Calculated properties

We ran DFT-r2SCAN on Ir2Ga [Pnma] and found that its minimum swap energy ΔE_swap over pairs of unlike atoms is 0.79 eV. When BCuF5 [C2/c, no. 15] is calculated with DFT-r2SCAN, the computed band gap is 1.63 eV. When MnNa2O8S2 [C2/c, no. 15] is calculated with r2SCAN+U, the bulk modulus is 46 GPa. We ran DFT-r2SCAN on Sr2AgZn [Amm2] and found that its net magnetic moment μ is 0.00 μB/atom. We ran DFT-r2SCAN on In3O6Sn(0001) [R-3, no. 148] and found that its work function Φ is 4.02 eV. When Hg3TeSe2 [Cc] is calculated with r2SCAN+rVV10, the formation enthalpy is -0.20 eV atom⁻¹. We ran DFT-r2SCAN on GdTh5 [Cmmm, no. 65] and found that its bulk modulus is 51 GPa. When Sb2ScZr3 [I4mm, no. 107] is calculated with r2SCAN, with faces that a learned potential relaxed and DFT didn't, the nanoparticle formation energy ΔE_f at a size of 5 nm, using slab models relaxed only with a machine-learned interatomic potential is -0.513 eV atom⁻¹.